At the r2SCAN meta-GGA level, Hf2ZnSi4 (Cmcm) shows a calculated band gap of 0.00 eV.
According to GW (G0W0 from r²SCAN), BaS3O9 (C2) has a calculated band gap of 7.08 eV.
According to r2SCAN meta-GGA, BaPt5In2 (Amm2) has a calculated band gap of 0.00 eV.
At the HSE06 hybrid DFT level, PbZrF8 (I-4m2) shows a calculated band gap of 4.47 eV.
According to DD-RSH-CAM with spin-orbit coupling, Mg3MoN4 (Fmm2) has a calculated band gap of 2.40 eV.
At the HSE06 hybrid DFT level, Rb2YSbS4 (R-3m) shows a calculated band gap of 1.63 eV.
According to HSE06 hybrid DFT, FeInO3 (R3m) has a calculated band gap of 3.02 eV.
At the r²SCAN+rVV10 level, Sn2WO4 (Pnc2) shows a calculated band gap of 0.00 eV.
According to r2SCAN meta-GGA, ScMn3Si (Cmcm) has a calculated band gap of 0.00 eV.
At the HSE06 hybrid DFT level, Bi6IrO12 (R-3) shows a calculated band gap of 1.15 eV.
According to r²SCAN+rVV10, K2NaAs (P6_3/mmc) has a calculated band gap of 0.62 eV.
At the HSE06 hybrid DFT level, calcium metavanadate (CaV2O6) (C2/m) shows a calculated band gap of 4.00 eV.